Calculated properties

At the PET-MAD-S 1.6 (machine-learned potential) level, Rh6TiV (P4/mmm) shows a minimum optical phonon frequency ω_min at the Γ point (imaginary modes negative) of 106.3 cm^-1. According to GGA-PBEsol, Al4AsB2Sb5 (P3m1) (shear strain of +4.5% between the [0001] and [1-100] directions) has a minimum optical phonon frequency ω_min at the Γ point (imaginary modes negative) of 30.21 cm^-1. According to r²SCAN, Zn4P2IBr (I-4) has a minimum optical phonon frequency ω_min at the Γ point (imaginary modes negative) of 35.03 cm^-1, a mean clamped-ion dielectric constant of 6.146, a static refractive index n(0) averaged over directions of 2.479 and a double refraction (n_e − n_o) of 0.003. At the GGA-PBEsol level, MoNbTi (Imma) shows a minimum optical phonon frequency ω_min at the Γ point (imaginary modes negative) of 127.3 cm^-1, an electron-phonon mass enhancement parameter λ of 0.346 and an electronic mean free path at T = 300 K of 5.375 nm. At the HSE level, CdCuLa2 (P4/mmm) shows a minimum optical phonon frequency ω_min at the Γ point (imaginary modes negative) of 72.33 cm^-1. According to r²SCAN, Ba4SSe3 (Cmmm) has a minimum optical phonon frequency ω_min at the Γ point (imaginary modes negative) of 56.45 cm^-1, a mean clamped-ion dielectric constant of 4.664 and a static refractive index n(0) averaged over directions of 2.160. At the r²SCAN level, chalcopyrite As2SnZn (I-42d) (2 GPa) shows a minimum optical phonon frequency ω_min at the Γ point (imaginary modes negative) of 62.87 cm^-1. At the HSEsol level, AgAsLi2 (P63/mmc) shows a minimum optical phonon frequency ω_min at the Γ point (imaginary modes negative) of 20.76 cm^-1. According to HSE, Al4Cu3W (Cmmm) has a minimum optical phonon frequency ω_min at the Γ point (imaginary modes negative) of 96.18 cm^-1. According to r²SCAN, Li2Rb2SeTe (Imma) (+1% strain applied along the [001] axis) has a minimum optical phonon frequency ω_min at the Γ point (imaginary modes negative) of 55.39 cm^-1, a mean clamped-ion dielectric constant of 3.926 and a static refractive index n(0) averaged over directions of 1.982. According to GGA-PBEsol, B2CNiRhY (I-4m2) has a minimum optical phonon frequency ω_min at the Γ point (imaginary modes negative) of 120.2 cm^-1, a basal-plane resistivity due to electron-phonon scattering at 300 K of 14.81 uOhm cm, a ρ_c (phonon-limited, 300 K) of 13.50 uOhm cm, an electron-phonon mass enhancement parameter λ of 0.206 and an electronic mean free path at T = 300 K of 15.72 nm. According to HSE, Au2Mo3 (I4/mmm) has a minimum optical phonon frequency ω_min at the Γ point (imaginary modes negative) of 102.4 cm^-1. According to r²SCAN+D3(BJ)-ATM, BrNaO6Pd (P312) has a minimum optical phonon frequency ω_min at the Γ point (imaginary modes negative) of 173.9 cm^-1, a mean clamped-ion dielectric constant of 5.115 and a static refractive index n(0) averaged over directions of 2.262. At the MACE-MPA-0 (machine-learned potential) level, CuHfPt2 (P4/mmm) shows a minimum optical phonon frequency ω_min at the Γ point (imaginary modes negative) of 105.2 cm^-1. At the r²SCAN level, Al4PAs2Sb (Pmm2) shows a minimum optical phonon frequency ω_min at the Γ point (imaginary modes negative) of 75.97 cm^-1, a lattice thermal conductivity at 300 K, averaged over x, y and z of 37.07 W/(m·K) and an isotopically pure lattice thermal conductivity κ_pure at 300 K, averaged over x, y and z of 37.51 W/(m·K). At the rev-vdW-DF2 level, CsH4KRb2 (Cmmm) shows a minimum optical phonon frequency ω_min at the Γ point (imaginary modes negative) of 26.78 cm^-1.